Task: estimate the r2SCAN+rVV10 result for Zn$_2$Cd$_3$HgTe$_2$Se$_4$ in No. 115.
Answer: volume 28 Å³ per atom

Q: What does DFT (r2SCAN) give for KFe4B4 in P42/n?
A: The volume is 11 Å³ per atom.

Task: estimate the hybrid DFT (HSE06) result for ErNa$_3$I$_6$ in No. 5 (remark: 4f levels left out).
Answer: computed band gap 4.4 eV

Task: estimate the DFT (r2SCAN) result for PbNbTa in No. 129.
Answer: volume 21 Å³ per atom

Q: What does DFT (r2SCAN) give for the (111) surface of AcRhSi3 in C2/m?
A: The surface energy is 1.1 J/m².

Task: estimate the DFT (r2SCAN) result for Al$_3$Zr$_{11}$Cs$_2$Sb$_2$ in No. 139.
Answer: density 4.99 g/cm³, cohesive energy 4.81 eV/atom and states at Fermi level 0.791 per eV per atom

Q: What does DFT (r2SCAN) give for In$_2$ZnSiN$_4$ in No. 33?
A: The computed band gap is 1.4 eV.

Task: estimate the DFT (r2SCAN) result for a (111) slab of CuLa$_{15}$O$_{24}$ in No. 87.
Answer: surface energy 0.8 J/m²

Task: estimate the HSEsol result for BaMg16Zn15Te32 in I-42m.
Answer: volume 31 Å³ per atom

Task: estimate the DFT (r2SCAN) result for lithium antimonate (LiSbO$_3$) in No. 52.
Answer: electronic permittivity by r2SCAN 3.55

Task: estimate the DFT (r2SCAN) result for a (100) slab of Al$_4$ScY$_3$O$_{12}$ in No. 6.
Answer: surface energy 1.7 J/m²

Q: What does DFT (r2SCAN) give for cobalt(II) telluride (CoTe) in No. 160?
A: The density is 8.08 g/cm³, the energy above competing phases is 155 meV/atom, the cohesive energy is 3.47 eV/atom and the states at Fermi level is 0.86 per eV per atom.
In the lab, CoTe (B8, P63/mmc) shows a density of 8.77 g/cm³.

Task: estimate the DFT (r2SCAN) result for the (1-11) surface of KNa11BiNb3O16 in P1.
Answer: surface energy 0.5 J/m²

Task: estimate the DFT (r2SCAN) result for a (100) slab of Al$_{10}$GaZn$_8$KS$_{24}$ in No. 1.
Answer: surface energy 0.6 J/m²

Task: estimate the an optimally tuned hybrid (PBE-based) result for As2Te2S in R-3m.
Answer: tuned share of exact exchange at short range 16.7 % and spread of the Wannier function that it's tuned on 4.97 Å²

Task: estimate the DFT (r2SCAN) result for V$_6$Sr$_4$Ba$_6$O$_{25}$ in No. 1.
Answer: bulk modulus 47 GPa

Q: What does hybrid DFT (HSE06) give for LiZn8GaSe2S8 in P21?
A: The computed least direct gap is 2.96 eV.

Task: estimate the DFT (r2SCAN) result for a (0001) slab of Nb$_2$Hf$_5$C$_6$O$_2$ in No. 166.
Answer: surface energy 0.1 J/m²

Task: estimate the r2SCAN+rVV10 result for Na$_2$Ge$_2$Se$_5$ in No. 63.
Answer: formation energy -0.7 eV per atom

Q: What does DFT (r2SCAN) give for In$_2$Mn$_6$O$_9$ in No. 162?
A: The computed least direct gap is 0.89 eV.

Q: What does the study of a defect in HSE06 (with r2SCAN's lattice and size correction) give for the oxygen vacancy (VO) in orthorhombic lanthanum gallate in No. 62?
A: The defect's donor level by HSE06, below the conduction-band bottom is 1.90 eV and the distance of the anion vacancy's deepest level from a band edge, by HSE06 is 1.92 eV.

Task: estimate the r2SCAN+rVV10 result for Bi$_6$SrNa in No. 225.
Answer: shear modulus 11 GPa and Young's modulus 32 GPa

Q: What does DFT (r2SCAN) give for the (001) surface of Co2NiSn3 in Cmmm (remark: on the Co2NiSn side of (001), with the saddle 0.34 eV below the gas)?
A: The barrier to splitting gaseous H2S in r2SCAN is 0.00 eV.

Q: What does hybrid DFT (HSE06) give for Li4Sr4Sb3As in Pm?
A: The computed band gap is 1.3 eV.